| formula | space group | system | functional | remark | result |
|---|---|---|---|---|---|
| Cd4Hg2SeSTe4 | C222 | +1% biaxial strain in the (001) plane, other dimensions held | PBEsol | - | E_strain 1.551 meV atom⁻¹; mean in-plane stress σ_∥ (positive = tensile) 0.917 GPa |
| orthorhombic Y3TaO7 | Cmcm | - | LDA | doubtful: it includes the strain energy of another functional's geometry | formation energy per atom -3.9 eV per atom |
| trigonal Ti3PtS8 | P-3m1 | - | r2SCAN+D3(BJ) | - | atomic volume 19 Å³/atom |
| Mn3FePt2 | P4/mmm | - | OFR2 | - | total magnetic moment per atom 1.9 μB/atom |
| 4Hc-TaSe2 | - | -0.5% (0001) biaxial strain | r2SCAN | - | mean density of states in a window of roughly ±0.4 eV centred on E_F 0.629 states/eV per atom |
| Na2La2SbCl5 | I4/mmm | at 1 GPa | evGW@r2SCAN | - | theoretical bandgap 0.2 eV |
| AgAl7 | Fm-3m | - | optB86b-vdW | - | theoretical bandgap 0.0 eV |
| hexagonal La3Pt2CuIn3 | P-62m | sheared by +4.5% between the [0001] and [1-100] axes | PBEsol | - | mean density of states in a window of roughly ±0.2 eV centred on E_F 0.618 states/eV per atom; E_strain 7.331 meV atom⁻¹; τ_shear 2.276 GPa |
| hexagonal Pd2Au3In3 | P-62m | - | rev-vdW-DF2 | - | mean density of states in a window of roughly ±0.2 eV centred on E_F 0.224 states/eV per atom |
| FrRb2NbTe4 | I-42m | - | PBEsol | - | theoretical bandgap 1.1 eV |
| Zr2CoGe2 | C2/m | at 15 GPa | r2SCAN | - | atomic volume 15 Å³/atom |
| tetragonal Co8Ru | I4/mmm | - | r2SCAN | - | Voigt–Reuss–Hill shear modulus 95.80 GPa; E_Hill 250.4 GPa; elastic stiffness constant C11 386.1 GPa; elastic stiffness constant C12 82.43 GPa; elastic stiffness constant C13 181.2 GPa; elastic stiffness constant C33 281.6 GPa |